Sr2Co3 [P-3m1, no. 164]
functional: r2SCAN+rVV10
DOS(E_F): 0.60 per eV per atom

Y6AsTe3Se2 [C2/m, no. 12]
functional: r2SCAN+rVV10
DOS(E_F): 0.36 per eV per atom

Cs2LiTlBr5 [Cmc2_1, no. 36]
functional: r2SCAN+rVV10
DOS(E_F): 0.090 per eV per atom

Co2Ni3 [Fdd2, no. 43]
functional: r2SCAN
DOS(E_F): 1.03 per eV per atom

ZrMn2BC [Cmcm, no. 63]
functional: r2SCAN
DOS(E_F): 0.42 per eV per atom

Zr2MnIr [P4/mmm, no. 123]
functional: r2SCAN
DOS(E_F): 0.64 per eV per atom

Mo3FeB3 [Cmcm, no. 63]
functional: r2SCAN
DOS(E_F): 0.41 per eV per atom

SrCa7Mg5 [Imm2]
functional: r2SCAN
DOS(E_F): 0.83 per eV per atom

Y2PdSi [Amm2, no. 38]
functional: r2SCAN
DOS(E_F): 0.45 per eV per atom

SrZn2In3 [C2/m, no. 12]
functional: r2SCAN
DOS(E_F): 0.33 per eV per atom

Zr2N [P-3m1, no. 164]
functional: r2SCAN
DOS(E_F): 0.63 per eV per atom

MoZnGa2 [I4/mmm]
functional: r2SCAN
DOS(E_F): 0.087 per eV per atom